Computed values

When Bi2Mg8Te5 in I-4m2 is calculated with HSE06 hybrid DFT, the theoretical band gap is 1.49 eV. When SrMoN2 in P63/mmc is calculated with HSE06 hybrid DFT, the theoretical direct gap E_g^dir is 1.62 eV and the theoretical SOC-corrected band gap is 0.17 eV. When Na3Sr2TaO6 in Fddd is calculated with r2SCAN meta-GGA, the bulk modulus B_0 is 76 GPa. We ran HSE06 hybrid DFT on Na3SbTe3 in P213 and found that its theoretical direct gap E_g^dir is 2.12 eV. We ran r2SCAN+rVV10 on Pr3P2 in R-3m and found that its ρ is 5.40 g/cm³, its energy above the convex hull of competing phases is 38 meV per atom and its DOS at the Fermi level is 0.33 per eV per atom. We ran r2SCAN+rVV10 on the (311) SrAl2Te4 surface in Fddd and found that its E_surf is 0.48 J/m^2. When Li2CaSn2Te4 in R-3m is calculated with r2SCAN meta-GGA, the G is 21 GPa and the elastic modulus is 54 GPa. We ran r2SCAN meta-GGA on SrY2Zr6N9 in R-3m and found that its G is 148 GPa and its elastic modulus is 360 GPa. We ran r2SCAN+rVV10 on the (100) GeF2 surface in P212121 and found that its E_surf is 0.23 J/m^2. When the (10-10) Cu3As surface in P63/mmc is calculated with RPBE, the O adsorption energy (RPBE) is 1.41 eV. When the (100) surface of Cs2MgTiO4 in Pca21 is calculated with r2SCAN+rVV10, the E_surf is 0.95 J/m^2. We ran r2SCAN meta-GGA on NiPt2Bi3 in P63/mmc and found that its G is 33 GPa and its elastic modulus is 91 GPa. When Rb2PbBr4 in Pbam is calculated with HSE06 hybrid DFT, the theoretical band gap is 3.66 eV. We ran r2SCAN meta-GGA on interstitial He in Sc2Hf4TaN8 in I4/mmm and found that its He binding energy (one added atom) is -0.68 eV, its ΔV_rel(He_i) is 1.6 Å^3 and its total magnetic moment of the cell with one extra He atom relative to the pristine cell is 0.00 μ_B. When Ti2InAs2O in I4/mcm is calculated with r2SCAN meta-GGA, the cell volume per atom is 19.7 Å³ per atom. We ran r2SCAN meta-GGA on HfFe3Al2 in P-3m1 and found that its net magnetization is 0.00 μB/atom. When Mo2Ni3Si in P63/mmc is calculated with r2SCAN meta-GGA (remark: the magnetic order is undecided), the largest local moment is 0.42 μ_B, the magnetization is 0.23 T, the absolute DOS spin polarization at E_F is 16 % and the ferromagnetic stabilization energy relative to the lowest competing magnetic order is 0.0 meV per magnetic atom. We ran r2SCAN+U on GaVO4 in P3121 and found that its G is 15 GPa and its elastic modulus is 34 GPa. When cubic HfV2O7 in Pa-3 is calculated with HSE06 hybrid DFT, the theoretical band gap is 4.14 eV. When SrCuSi in P63/mmc is calculated with r2SCAN meta-GGA, the formation energy is -0.38 eV atom⁻¹. We ran HSE06 hybrid DFT on MgPt2Ga2 in P-3m1 and found that its ρ is 10.85 g/cm³ and its energy above the convex hull of competing phases is 7 meV per atom. We ran r2SCAN+rVV10 on the (116) surface of NbS in I41md and found that its E_surf is 1.46 J/m^2. We ran r2SCAN+rVV10 on BeNiF6 in P21/c and found that its cell volume per atom is 10.2 Å³ per atom. When LaNi2Si2 in I4/mmm is calculated with r2SCAN meta-GGA, the ρ is 6.38 g/cm³, the energy above the convex hull of competing phases is -8 meV per atom, the crystal binding energy relative to isolated atoms is 5.28 eV atom⁻¹ and the DOS at the Fermi level is 0.71 per eV per atom. When the (10-10) surface of LiHgGaF6 in P-31c is calculated with band alignment in G0W0 (on r2SCAN's bands), the G0W0 ionization potential is 10.89 eV and the depth of the G0W0 conduction band minimum below the vacuum level at the most stable surface is 4.36 eV. We ran r2SCAN meta-GGA on Ca2Zr5N8 in C2/m and found that its cell volume per atom is 13.7 Å³ per atom. We ran r2SCAN+rVV10 on K2Sn2O3 in P42/nnm and found that its bulk modulus B_0 is 31 GPa. We ran r2SCAN meta-GGA on the (150) Ti2AsH surface in Cmcm and found that its E_surf is 1.56 J/m^2. When V2O5 in P42/mbc (element: O) is calculated with r2SCAN+U, the formation energy of a surface O vacancy is 1.70 eV. We ran r2SCAN meta-GGA on ScCu4P2 in P42/mnm and found that its G is 60 GPa and its elastic modulus is 158 GPa. When interstitial Ag in Zn4GaSbSe8 in P-4 is calculated with r2SCAN+rVV10 (remark: may include the filling of a band), the Ag binding energy (one added atom) is -0.18 eV. When Ag2MgGeO4 in P2/m is calculated with r2SCAN meta-GGA, the ρ is 6.55 g/cm³, the energy above the convex hull of competing phases is -18 meV per atom and the crystal binding energy relative to isolated atoms is 4.38 eV atom⁻¹.